Compound	Case	Functional	Remark	Result
Al2O3-covered GaN(0001)	O atom (bonded to 3 Al at 1.85 to 1.89 Å; 2.8 Å from the defect's centre; 3.5 Å into the amorphous Al2O3 from the interface at the N face (000-1) of GaN) at interstitial H (charge +1; 5.3 Å into the amorphous Al2O3 from the interface at the N face (000-1) of GaN) in a stack	PBEsol ΔSCF on HSE06 geometries	atoms' shifts narrowly missed their lab check; one small model of the interface; the glass has partly ordered; includes a wider rearrangement of the stack	O 1s XPS peak shift toward higher binding energy from the average position inside the amorphous Al2O3 before the defect is introduced 0.64 eV; O 1s ΔBE (initial-state part, ref. mean BE inside a-Al2O3 without the defect) 0.90 eV; final-state contribution to the O 1s core-level shift relative to the mean line inside defect-free amorphous Al2O3 -0.26 eV
Ga-Zn-O in the amorphous phase (Ga:Zn at. ratio 2:1)	O atom (of a hydroxyl; neighbours Ga at 1.85 Å (which has 4 O), Ga at 1.90 Å (4 O); H at 0.996 Å; 1.0 Å from the defect) at interstitial H (charge -1; as a hydroxyl; nearest metals Ga at 2.4 Å, Ga at 2.4 Å, Ga at 2.6 Å, Ga at 2.9 Å and Ga at 3.0 Å)	LAK ΔSCF on r²SCAN geometries	a learned potential made the glass; metals trap two of the electrons; includes a lasting rearrangement of the glass; without the cell's charged background, about 0.2 eV higher per unit of positive charge	core-electron binding energy shift ΔCEBE of O 1s from the O mean in the defect-free film 1.72 eV
amorphous In-Ga-Zn oxide (In:Ga:Zn = 1:2:1)	O atom (neighbours Ga at 1.84 Å (which has 4 O), Zn at 1.91 Å (4 O), In at 2.15 Å (5 O)), defect-free, quenched sample 6	r²SCAN ΔSCF	not checked against measurements; a learned potential made the glass	core-electron binding energy shift ΔCEBE of O 1s from the O mean in the defect-free film 0.07 eV
bilayer of a-ZrO2 on top of a-Al2O3	O atom (bonded to 3 Al at 1.76 to 1.90 Å; 2.8 Å from the defect's centre; 2.7 Å into the amorphous Al2O3 from the interface) at an O vacancy (charge +2; 4.2 Å into the amorphous Al2O3 from the interface) in a stack	PBEsol ΔSCF on HSE06 geometries	atoms' shifts narrowly missed their lab check; one small model of the interface; includes a wider rearrangement of the stack; includes this model's interface dipole	O 1s XPS peak shift toward higher binding energy from the average position inside the amorphous ZrO2 before the defect is introduced 1.66 eV; O 1s ΔBE (initial-state part, ref. mean BE inside a-ZrO2 without the defect) 0.56 eV; final-state contribution to the O 1s core-level shift relative to the mean line inside defect-free amorphous ZrO2 1.10 eV
pristine (101) facet of anatase TiO2	O atom (bonded to 2 H, and to Ti of the surface; donating 2 H bonds to O) of intact adsorbed H2O, areal coverage of 0.86 per square nanometer	HSE06 ΔSCF on r²SCAN+rVV10 geometries	not checked against measurements	O 1s core-level shift with respect to O bound to 2 H atoms in gaseous H2O -0.45 eV
a-Al2O3 on bixbyite-type In2O3(001)	O atom (bonded to 1 W at 1.76 Å and 1 In at 2.25 Å with an angle of 146°; bonded to the added W; 0.6 Å into the bixbyite In2O3 from the interface) at W on In's site with added H (charge +4; at the interface) in a stack	HSE06 ΔSCF	atoms' shifts narrowly missed their lab check; one small model of the interface; includes a wider rearrangement of the stack	core-level O 1s binding-energy shift (relative to the mean line inside the bixbyite In2O3 without the defect) 2.61 eV
amorphous indium gallium zinc oxide with an atomic ratio of In:Ga:Zn = 10:1:1	O atom (of a hydroxyl; neighbours In at 2.14 Å (which has 5 O), In at 2.20 Å (6 O); H at 0.977 Å; 0.98 Å from the defect) at interstitial H (charge +1; as a hydroxyl; nearest metals In at 2.6 Å, Ga at 2.7 Å, In at 2.7 Å, In at 3.3 Å and In at 3.4 Å)	HSE06 ΔSCF on r²SCAN geometries	a learned potential made the glass; includes a lasting rearrangement of the glass; without the cell's charged background, about 0.2 eV higher per unit of positive charge	core-electron binding energy shift ΔCEBE of O 1s from the O mean in the defect-free film 1.55 eV
In-Zn-O in the amorphous phase (In:Zn at. ratio 1:1)	O atom (neighbours Zn at 1.95 Å (which has 4 O), Zn at 2.00 Å (5 O), In at 2.20 Å (6 O), In at 2.35 Å (6 O)), defect-free, melt-quenched sample 6	HSE06 ΔSCF on r²SCAN geometries	not checked against measurements; a learned potential made the glass	core-electron binding energy shift ΔCEBE of O 1s from the O mean in the defect-free film -0.27 eV